Crystal & Case & Theory & Remark & Result \\
\hline
clean Ta(110) & surface Ta atom (bonded to H and 10 Ta, and to C of the adsorbate; 0.1 Å above the adsorbate-free surface's top heavy atom; one of 5 alike) beside reacted AlMe3 (split into C2H5Al (on Ta), H (on Ta) and CH3 (on Ta)), adsorbate coverage of 0.81 per nm² & r2SCAN ΔSCF on r2SCAN+rVV10 geometries & its lab check passed, but had no case like this; other products may be lower & Ta 4f7/2 core-level binding energy (CLBE, Fermi-level reference, aligned to one measured peak) 22.03 eV; Ta 4f7/2 relative binding energy (substrate line set to zero) 0.47 eV; initial-state part of BE(Ta 4f7/2) − BE(substrate Ta 4f7/2) 0.55 eV; relaxation contribution to the Ta 4f7/2 chemical shift with respect to the substrate peak -0.08 eV \\
clean (100) facet of the cubic polymorph of TaN (distorted structure) & surface Ta atom (bonded to 5 N, and to N of the adsorbate; 0.6 Å below the adsorbate-free surface's top heavy atom; one of 2 alike) beside intact adsorbed SiH2(NEt2)2, adsorbate coverage of 0.65 per nm² & PBEsol ΔSCF on r2SCAN+rVV10 geometries & its lab check passed, but had no case like this; the thin slab distorts; the surface is metastable, as it has a lower form; the slab is probably too thin, so it may be 0.4 eV off; its calibration, in a metal, may not carry over & Ta 4f7/2 core-level binding energy (CLBE, Fermi-level reference, aligned to one measured peak) 23.67 eV \\